First-principles data

Formula & Space group & Method & Formation energy [eV per atom] \\
\hline
cubic GaInCaSr & F$\bar{4}$3m & r²SCAN & -0.47 \\
CoPtGe2 & Pmc21 & r²SCAN & -0.30 \\
orthorhombic InKCs$_2$Cl$_5$ & Cmc2$_1$ & r²SCAN+rVV10 & -1.95 \\
hexagonal Sn$_3$Pd$_2$RhY$_3$ & P$\bar{6}$2m & r²SCAN & -1.00 \\
CsRbCu2ZrSe4 & P2 & r²SCAN+rVV10 & -1.15 \\
monoclinic Ga$_3$Ni$_2$Sr$_3$ & C2/m & r²SCAN & -0.39 \\
tetragonal Al$_2$GaLa$_5$ & I4/mcm & r²SCAN & -0.40 \\
orthorhombic KCs$_3$Cl$_4$ & Cmmm & r²SCAN+rVV10 & -2.28 \\